First-principles data

HSE06@PBE run on AlGa2P3 (P3m1, #156) finished: calculated band gap = 2.3 eV
PBEsol run on CoMnBe2 (Fm-3m, #225) finished: calculated band gap = 0.0 eV
PBE+D3(BJ) run on GaIn2P3 (I-4m2, #119) finished: calculated band gap = 0.9 eV
PBEsol run on Sc2Sb2SeTe5 (Cm), (010) surface, 4.0 Å film finished: calculated band gap = 0.9 eV
vdW-DF run on LaYO3 (lanthanum yttriate) (P2/m, #10) finished: calculated band gap = 3.9 eV
r2SCAN run on anti-CdCl2-type dicesium oxide, (11-20) surface plane, slab thickness = 4.1 Å finished: calculated band gap = 1.1 eV [measured: bulk Cs2O (R-3m): band gap 2.0 eV (approximate)]
PBE0+D3(BJ)-ATM run on Cu2SO4 (dicopper sulfate) (Fddd, #70) finished: calculated band gap = 3.8 eV
PBE run on V2TiTaSi8 (C222, #21) finished: calculated band gap = 0.0 eV
PBE run on ordered W0.5Mo0.5Se0.25S0.75Te, sheet finished: calculated band gap = 1.2 eV
HSE06@PBE run on ordered Si0.5Ge0.5CO4 (P1, #1) finished: calculated band gap = 6.8 eV
HSE06@PBE run on NbTaO5 (P-1, #2) finished: calculated band gap = 4.8 eV
PBEsol run on NiCo2Fe3 (P4/mmm, #123), (110) surface plane, slab thickness = 8.1 Å finished: calculated band gap = 0.0 eV